rev-vdW-DF2//r2SCAN+rVV10 run on a-HfO₂ with an OH site density of 6.7 sites/nm², reaction O-H* + HfCp2Me2 → O-Hf(C5H5)Me2* + CpH (HfCp2Me2 = bis(cyclopentadienyl)dimethylhafnium), surface cell area 1.19 nm² (remark: not checked against measurements; one patch of a glass that a learned potential made) finished: adsorbed-product state energy with respect to the isolated reactants = -0.74 eV, E(separated products) − E(separated reactants) = -0.32 eV, energy cost of desorbing the volatile by-product = 0.43 eV
rev-vdW-DF2 run on surface reaction Ir(cyclo[CH₂CH₂CHCHCH₂CHCHCH])(ads) → Ir(ads) + cyclo[CH₂CH₂CHCHCH₂CHCHCH](ads) on IrAl(110) (Al/Ir termination) (remark: this method puts whole depositions too far uphill) finished: reaction energy for separately adsorbed reactants and products = 1.15 eV
rev-vdW-DF2//r2SCAN+rVV10 run on otherwise clean germanium(001)-2×1 with one tin atom bonded to the first atom as its dimer partner, reaction H* + H* → H2(g) (recombinative desorption) at neighbouring atoms of two dimers in one row (Ge-H and Ge-H), 2.56 nm² supercell (remark: not checked against measurements) finished: ΔE to the non-interacting products (reaction energy) = 0.66 eV, reaction energy to the adsorbed products, before desorption = 0.60 eV, energy needed to release the adsorbed product into the gas phase = 0.06 eV
RPBE//rev-vdW-DF2 run on reaction MoOCl4* + Si* → MoOCl3* + SiCl* on Si-terminated hexagonal MoSi2(10-11) (remark: this method puts whole depositions too far uphill) finished: reaction energy for separately adsorbed reactants and products = -0.74 eV
rev-vdW-DF2 run on CpTiCl3* + AlH₂* → CpTiCl2* + AlH₂Cl* on the Al-terminated γ-TiAl(110) surface (remark: this method puts whole depositions too far uphill; a bond is so stretched that an adsorbate may be little more than its pieces) finished: reaction energy for separately adsorbed reactants and products = -1.33 eV
optB88-vdW//rev-vdW-DF2 run on surface reaction CCHCHCHCHC(ads) + O(ads) → CCHCHCCHC(ads) + OH(ads) on Rh(111) (remark: not checked against measurements) finished: reaction energy for separately adsorbed reactants and products = 0.54 eV
RPBE//rev-vdW-DF2 run on reaction TiCpCl2* → TiCpCl* + Cl* on Al-terminated Al3Ti(110) (remark: this method puts whole depositions too far uphill) finished: reaction energy for separately adsorbed reactants and products = 0.15 eV
optB88-vdW//r2SCAN+rVV10 run on TiN (100), bare, reaction [CH3O]* + Mo(NtBu)2(NMe2)2 → NMe2* + [CH3O]Mo(NtBu)2(NMe2) (Mo(NtBu)2(NMe2)2 = bis(tert-butylimido)bis(dimethylamido)molybdenum) at a full inhibitor layer of trimethoxy(propyl)silane (bound by Si(nPr)(OMe)3 → SiC5H13O2* + CH3O*; 1.7 per nm²), surface cell area 1.78 nm² (remark: not checked against measurements) finished: adsorbed-product state energy with respect to the isolated reactants = 0.07 eV, E(separated products) − E(separated reactants) = 0.73 eV
HSE06-D3(BJ)//r2SCAN+rVV10 run on Ge(100)-(2×1), with one F on each dimer atom, etch step (*Ge)2(*GeF)GeF + F2(g) → (*Ge)2GeF2 + *GeF2 (F2 breaking the Ge-Ge dimer bond), 1.28 nm² cell (remark: not checked against measurements) finished: relative energy of the product (separated reactants = 0) = -6.58 eV
ωB97M-V//r2SCAN+rVV10 run on a-Si₃N₄ with 4.3 NH₂/nm² and 4.3 NH/nm², reaction imidazole → N2C3H3* + H* (by N-H scission, opening one of the surface's Si-N bonds), surface cell area 1.16 nm² (remark: not checked against measurements; its edge-sharing tetrahedra may be unusually reactive; one patch of a glass that a learned potential made; the slab has a lower form) finished: reaction energy from the separated reactants to the adsorbed products, with the surface annealed = -0.79 eV
r2SCAN+rVV10//rev-vdW-DF2 run on decomposition of adsorbed SiH₂N(C(CH₃)(NCH(CH₃)₂))(CH(CH₃)₂) to adsorbed N,N'-diisopropylacetamidinate and adsorbed SiH₂ on Co(0001), iPr-amd: N,N'-diisopropylacetamidinate (remark: not checked against measurements) finished: reaction energy for separately adsorbed reactants and products = -0.04 eV
r2SCAN+rVV10//rev-vdW-DF2 run on dissociation of adsorbed SiCl₂I into SiCl₂* and I* on Si-terminated NiSi₂(111) (remark: not checked against measurements) finished: reaction energy for separately adsorbed reactants and products = 0.03 eV
optB88-vdW//rev-vdW-DF2 run on reaction Ni(EtCp)2* + H* → Ni(EtCp)* + EtCpH* on Ni/Si-terminated NiSi(111), EtCpH: 1-ethylcyclopentadiene (remark: this method puts whole depositions too far uphill) finished: reaction energy for separately adsorbed reactants and products = -2.23 eV
optB88-vdW//r2SCAN+rVV10 run on bare Pt(111) slab, reaction aniline → NHPh* + H* (by N-H scission), surface cell area 1.07 nm² (remark: not checked against measurements; its electronic state is in doubt) finished: adsorbed-product state energy with respect to the isolated reactants = -1.27 eV
RPBE//rev-vdW-DF2 run on loss of one H atom from adsorbed C₂H₂ to the Ru(101̄5) surface, leaving CHC* and H* (remark: not checked against measurements) finished: reaction energy for separately adsorbed reactants and products = -0.55 eV
r2SCAN+rVV10//rev-vdW-DF2 run on the reaction SiI2CH3* → SiICH3* + I* on Si-terminated NbSi2(10-12) (remark: not checked against measurements) finished: reaction energy for separately adsorbed reactants and products = -0.67 eV
ωB97M-V//r2SCAN+rVV10 run on amorphous InGaZnO₄ surface bearing 6.9 OH groups per nm², reaction O-H* + Si2Cl6 → O-Si(SiCl3)Cl2* + HCl (first ligand exchange; SiCl3 = trichlorosilyl), 1.16 nm² supercell (remark: not checked against measurements; one patch of a glass that a learned potential made) finished: E(separated products) − E(separated reactants) = -0.93 eV, reaction energy ΔE, separated reactants → separated products, at the most favorable site found = -1.19 eV, product-complex energy relative to the separated reactants (products adsorbed, not yet desorbed) = -1.36 eV, energy needed to release the adsorbed product into the gas phase = 0.42 eV
rev-vdW-DF2//r2SCAN+rVV10 run on H-covered Si(001)-2×1, reaction H* + H* → H2(g) (recombinative desorption) at the two atoms of one dimer (Si-H and Si-H), 2.36 nm² supercell (remark: not checked against measurements) finished: ΔE to the non-interacting products (reaction energy) = 1.97 eV, reaction energy to the adsorbed products, before desorption = 1.91 eV, energy needed to release the adsorbed product into the gas phase = 0.06 eV
rev-vdW-DF2 run on cleavage of CH₃C(CH₂)NCHCNC* into CH₃C(CH₂)NCHC* and CN* on δ-Ni₂Si(100) terminated by Ni (axis convention b < a < c) (remark: not checked against measurements; the surface itself rearranges) finished: reaction energy for separately adsorbed reactants and products = -0.37 eV
RPBE//rev-vdW-DF2 run on loss of one H atom from adsorbed AlHCl to the Mo(110) surface, leaving AlCl* and H* (remark: this method puts whole depositions too far uphill) finished: reaction energy for separately adsorbed reactants and products = -0.19 eV
HSE06-D3(BJ)//r2SCAN+rVV10 run on a-SiO₂ with an OH site density of 4.1 sites/nm², reaction O-H* + Ru(tmm)(CO)3 → O-Ru(CO)3(tmm·H)* (Ru(tmm)(CO)3 = tricarbonyl(trimethylenemethane)ruthenium) at a full inhibitor layer of tris(dimethylamino)(methyl)silane (bound by SiMe(NMe2)3 + H* → SiC5H15N2* + C2H7N; 1.4 per nm²), surface cell area 1.45 nm² (remark: not checked against measurements; one patch of a glass that a learned potential made; the slab has a lower form) finished: adsorbed-product state energy with respect to the isolated reactants = -0.12 eV
RPBE//rev-vdW-DF2 run on elementary step SiFI₂* + * → SiI₂* + F* on tetragonal WSi₂(112) with Si termination (remark: not checked against measurements; the surface itself rearranges; a pose with a barely broken bond is lower) finished: reaction energy for separately adsorbed reactants and products = -0.39 eV
optB88-vdW//rev-vdW-DF2 run on surface reaction ZnCl(ads) → Zn(ads) + Cl(ads) on Ir(111) (remark: this method puts whole depositions too far uphill) finished: reaction energy for separately adsorbed reactants and products = 0.28 eV
optB88-vdW//r2SCAN+rVV10 run on amorphous TiO2 with 4.1 OH per nm², reaction Ru(tmm)(CO)3 → Ru(tmm)(CO)2* + CO (Ru(tmm)(CO)3 = tricarbonyl(trimethylenemethane)ruthenium) at a full inhibitor layer of pyridine (bound by pyridine + H* → C5H6N*; 1.4 per nm²), 1.46 nm² cell (remark: not checked against measurements; one patch of a glass that a learned potential made; the reference layer relaxed to a lower form; the separated products may be too high) finished: E(separated products) − E(separated reactants) = 0.51 eV
optB88-vdW//rev-vdW-DF2 run on the reaction Cu(Me-amd)* + H* → Cu* + HMe-amd* on Cu(111), HMe-amd: N,N'-dimethylacetamidine, Me-amd: N,N'-dimethylacetamidinate (remark: this method puts whole depositions too far uphill) finished: reaction energy for separately adsorbed reactants and products = 0.02 eV
RPBE//rev-vdW-DF2 run on surface reaction Si₂H₆(ads) + Br(ads) → SiH₃SiH₂(ads) + HBr(ads) on W(110) (remark: not checked against measurements; an adsorbate has partly split) finished: reaction energy for separately adsorbed reactants and products = 2.04 eV
r2SCAN on r2SCAN+rVV10 geometries run on amorphous Al2SiO5, reaction Si-O + H2O → Si-OH + H-O of one molecule with one Si-O bond, at one 1.57 Å bond picked for a low transition state, with the attacked Si bonded to 4 O, and the leaving O to 1 Si and 1 Al at an angle of 147° to the bond (remark: the same calculation in r2SCAN+rVV10 missed its lab check on reaction energies; a learned potential made the glass; other bonds change too; the search is unsure in glasses with a metal; the attacked bond doesn't fully break) finished: product-state energy with the free molecule plus empty glass as the zero of energy (negative = more stable) = -0.31 eV
HSE06-D3(BJ)//r2SCAN+rVV10 run on Cu2O(100) with 5.6 bridging OH per nm² (a model of copper's native oxide), reaction OH* + Hacac → acac* + H2O (Hacac = acetylacetone (enol)), 1.43 nm² cell (remark: not checked against measurements) finished: adsorbed-product state energy with respect to the isolated reactants = -0.20 eV, E(separated products) − E(separated reactants) = -0.27 eV, energy cost of desorbing the volatile by-product = -0.07 eV
ωB97M-V//r2SCAN+rVV10 run on 4H-polytype SiC, (0001̄) surface with bilayer steps, remaining dangling bonds terminated by H, reaction C2H4(g) → C2H4* (addition to dangling bonds; one C atom bonds to the bare site) at a bare Si atom at a step's edge, with an H-terminated Si neighbour, 2.62 nm² supercell (remark: not checked against measurements) finished: product energy referenced to the separated reactants = -1.03 eV
rev-vdW-DF2 run on reaction Co(iPr-amd)2* + H* → Co(iPr-amd)* + HiPr-amd* on Co/Si-terminated CoSi(100), HiPr-amd: N,N'-diisopropylacetamidine, iPr-amd: N,N'-diisopropylacetamidinate (remark: this method puts whole depositions too far uphill; close to its periodic image, so may depend on the cell's size) finished: reaction energy for separately adsorbed reactants and products = -0.53 eV
r2SCAN+rVV10//rev-vdW-DF2 run on SiF₃N(CH₃)₂(ads) → SiF₂N(CH₃)₂(ads) + F(ads) on Si-terminated PtSi(011) (axes b < a < c) (remark: not checked against measurements) finished: reaction energy for separately adsorbed reactants and products = -1.25 eV
rev-vdW-DF2 run on surface step SiH₄* + F* ⟶ SiH₃* + HF* on Mo₃Si(110) terminated by Si (remark: not checked against measurements) finished: reaction energy for separately adsorbed reactants and products = 1.17 eV